DFT results

LAK + Boltzmann transport with a constant mean free path predicts that epsilon-zirconium dihydride (I4/mmm) (r2SCAN-relaxed structure) (remark: not checked against measurements) has an orbital contribution to the transverse MR ratio (3-axis avg., B·λ = 100 T·nm) of 1.6 %, an orbital contribution to the transverse MR ratio (3-axis avg., B·λ = 1000 T·nm) of 71 %, a longitudinal Lorentz-force magnetoresistance Δρ/ρ_0 (three-axis mean, B × mean free path = 100 T nm) of 0.85 % and a longitudinal Lorentz-force magnetoresistance Δρ/ρ_0 (three-axis mean, B × mean free path = 1000 T nm) of 25 %.

HSE06 + Boltzmann transport with a constant mean free path predicts that Ca3Hg2 (P4/mbm) (r2SCAN-relaxed structure) (remark: not checked against measurements) has an orbital contribution to the transverse MR ratio (3-axis avg., B·λ = 100 T·nm) of 4.9 %, an orbital contribution to the transverse MR ratio (3-axis avg., B·λ = 1000 T·nm) of 66 %, a longitudinal Lorentz-force magnetoresistance Δρ/ρ_0 (three-axis mean, B × mean free path = 100 T nm) of 2.0 % and a longitudinal Lorentz-force magnetoresistance Δρ/ρ_0 (three-axis mean, B × mean free path = 1000 T nm) of 23 %.

PBEsol + Boltzmann transport with a constant mean free path gives Li2Sr3 (P42/mnm) (r2SCAN-relaxed structure) (remark: not checked against measurements; the structure isn't fully relaxed) an orbital contribution to the transverse MR ratio (3-axis avg., B·λ = 100 T·nm) of 8.8 %, an orbital contribution to the transverse MR ratio (3-axis avg., B·λ = 1000 T·nm) of 140 %, a longitudinal Lorentz-force magnetoresistance Δρ/ρ_0 (three-axis mean, B × mean free path = 100 T nm) of 5.1 % and a longitudinal Lorentz-force magnetoresistance Δρ/ρ_0 (three-axis mean, B × mean free path = 1000 T nm) of 50 %.

PBEsol + Boltzmann transport with a constant mean free path gives Y3Ge4 (Cmcm) (r²SCAN geometry, a < b < c setting) (remark: not checked against measurements) an orbital contribution to the transverse MR ratio (3-axis avg., B·λ = 100 T·nm) of 1.9 %, an orbital contribution to the transverse MR ratio (3-axis avg., B·λ = 1000 T·nm) of 41 %, a longitudinal Lorentz-force magnetoresistance Δρ/ρ_0 (three-axis mean, B × mean free path = 100 T nm) of 0.75 % and a longitudinal Lorentz-force magnetoresistance Δρ/ρ_0 (three-axis mean, B × mean free path = 1000 T nm) of 10 %.